Computed values

(001)-oriented monoclinic HfO2 after surface hydroxylation (7.6 × 10¹⁴ OH/cm² in bridging sites), surface Hf atom (bonded to 6 O, and to O of the adsorbate; 1.1 Å below the adsorbate-free surface's top heavy atom) beside reacted hexafluoroacetylacetone (enol) (split into C5HF6O2 (on Hf) and H (on O)), at a coverage of 0.95/nm² / r2SCAN ΔSCF on r2SCAN+rVV10 geometries (remark: its lab check passed, but had no case like this; other products may be lower; less sure for a transition metal in a compound) / core-level Hf 4f7/2 binding-energy shift (relative to the substrate's own line): 0.46 eV / initial-state part of the Hf 4f7/2 shift (relative to the substrate's own line): 0.31 eV / final-state (screening) part of the Hf 4f7/2 shift (relative to the substrate's own line): 0.15 eV